Calculated properties

Crystal  System  Method  Remark  Result
adsorbed Br atom on the Al-terminated Al3Ti(110) surface precovered with 5.7 Al(CH3)/nm²  A = 1.4 nm²  rev-vdW-DF2  this method missed its lab check on clean surfaces; an adsorbed state may be short-lived; the layer has a lower arrangement that the search missed; the search may have missed a lower arrangement of the layer  E_ads (negative if bound) -3.28 eV; adsorption energy relative to that on the clean surface (positive = destabilized) -0.06 eV
SiH4 adsorbed on the silicon-terminated (112) face of tetragonal WSi2 already covered with 6.4 bromine atoms per square nanometer  A = 1.24 nm²  r2SCAN+rVV10//rev-vdW-DF2  the same calculation in rev-vdW-DF2 missed its lab check on clean surfaces; the surface itself rearranges; the layer has a lower arrangement that the search missed  E_ads (negative if bound) -0.24 eV; adsorption energy relative to that on the clean surface (positive = destabilized) -0.01 eV
HCN on the (101) face of Al/Cu-terminated θ-CuAl2  -  RPBE//rev-vdW-DF2  the same calculation in rev-vdW-DF2 missed its lab check  E_ads (negative if bound) -0.63 eV; formation energy referenced to gas-phase CH4, NH3 and H2 2.57 eV
Ir(Me-amd)(CO)2 adsorbed on Ir(111) precovered with 15.5 Zn per nm²  1.61 nm² cell, Me-amd: N,N'-dimethylacetamidinate  RPBE//rev-vdW-DF2  the same calculation in rev-vdW-DF2 missed its lab check on clean surfaces  E_ads (negative if bound) 0.57 eV; adsorption energy relative to that on the clean surface (positive = destabilized) 2.03 eV
adsorbed HF on Ru(0001) with preadsorbed F at 11.8 atoms/nm²  A = 1.02 nm²  rev-vdW-DF2  this method missed its lab check on clean surfaces; an adsorbed state may be short-lived  E_ads (negative if bound) -0.66 eV
ZrCl4 on an AlN(10-10) slab terminated by one NH2 per top Al atom and one H per top N atom  associative (non-dissociative) adsorption at 1.08 nm⁻²  ωB97M-V//r2SCAN+rVV10  not checked against measurements  adsorption energy E_ads (negative = exothermic) -2.32 eV
adsorption system of Mo(CO)6 on hydroxylated HfO2(001) (monoclinic phase), 7.6 bridging OH nm^-2  associative (non-dissociative) adsorption at 0.95 nm⁻²  RPA+rSE@PBEsol//r2SCAN+rVV10  not checked against measurements  adsorption energy E_ads (negative = exothermic) -0.71 eV
RhF6 adsorbed on Al/Rh-terminated RhAl(110) precovered with 9.9 F per nm²  1.01 nm² cell  r2SCAN+rVV10//rev-vdW-DF2  the same calculation in rev-vdW-DF2 missed its lab check on clean surfaces; the surface itself rearranges; the layer rearranges into a lower form than its reference; an adsorbed state may be short-lived; it may split as it lands; the layer has a lower arrangement that the search missed; the search may have missed a lower arrangement of the layer; may include a further rebuilding of the surface  E_ads (negative if bound) -8.29 eV
GaMe3 adsorbed on fluorinated monoclinic ZrO2(001), with 7.5 bridging F per nm²  coverage 0.93 per nm², intact  r2SCAN+rVV10  not checked against measurements  adsorption energy E_ads (negative = exothermic) -1.06 eV
Al(N(CH3)2)2(MeCp) adsorbed on Al-terminated D023-ZrAl3(110)  -  r2SCAN+rVV10//rev-vdW-DF2  the same calculation in rev-vdW-DF2 missed its lab check  E_ads (negative if bound) -3.21 eV; formation energy taking Al(s), CH4(g), NH3(g) and H2(g) as the reference states 7.82 eV
TiF4 adsorbed on Al-terminated γ-TiAl(110) precovered with 6.6 C2H5 per nm²  A = 1.37 nm²  r2SCAN+rVV10//rev-vdW-DF2  the same calculation in rev-vdW-DF2 missed its lab check on clean surfaces; the surface itself rearranges; the layer rearranges into a higher form than its reference, and a lower one may exist; may include a further rebuilding of the surface; the slab's lower magnetic state isn't used  E_ads (negative if bound) -0.64 eV; adsorption energy relative to that on the clean surface (positive = destabilized) 2.25 eV
C2H5SH adsorbed on the clean TaC(100) surface  associative (non-dissociative) adsorption at 0.78 nm⁻²  vdW-DF2  the same calculation in r2SCAN+rVV10 missed its lab check  adsorption energy E_ads (negative = exothermic) -0.76 eV